DFT results

At the HSE06 level, Pb2ZrTiO6 [Pmm2] shows a calculated Eg of 3.7 eV.
At the PBE+D3(BJ) level, Mg2Br3I [P3m1] ([11-20] axis strained by +3%, remaining dimensions unchanged) shows a wavenumber of the lowest-lying optical phonon at the Brillouin zone centre (negative if imaginary) of 17.36 1/cm and an average high-frequency dielectric constant of 3.630.
According to PBE+U, Co9EuGe2 [I4_1/amd] has a unit cell dimension a of 9.858 Å and a unit-cell parameter c of 6.425 Å.
According to LDA, SnInLi2 [Fm-3m] (at a pressure of 2 GPa) has an incompressibility of 55 GPa.
At the B3LYP level, CdZnO2 [Pmc21] (+1% uniaxial strain along [001]) shows a calculated Eg^dir of 1.899 eV.
According to PBE+rVV10L, Ge2SbGaTe5 [P3m1] (ε_biax = +2% in the (0001) plane) has a volume per atom of 29 Å3/atom.
At the PBE level, Ga2In6Te7S [Amm2] ([100] axis strained by +2%, remaining dimensions unchanged) shows a total energy per atom referenced to zero strain of 2.073 meV/atom and an axial stress under uniaxial loading (tensile positive) of 1.082 GPa.
At the PBE level, Zn2MgSe3 [P3m1] shows a single-crystal elastic constant C13 of 31.44 GPa, a single-crystal elastic constant C33 of 97.79 GPa and a single-crystal elastic constant C44 of 17.52 GPa.